WTi3N4 in Pmm2; MACE-MPA-0 (machine-learned potential); G_VRH 139.4 GPa; Young's modulus (Voigt–Reuss–Hill average) 366.1 GPa; VRH Poisson's ratio 0.313; longitudinal wave speed c_L in a polycrystal 7.916 km/s; polycrystalline transverse sound velocity 4.129 km/s; elastic Debye temperature θ_D 644.1 K
Ti4N5 in I4/m; MS-B86bl (remark: doubtful: it includes the strain energy of another functional's geometry); ΔH_f -1.42 eV/atom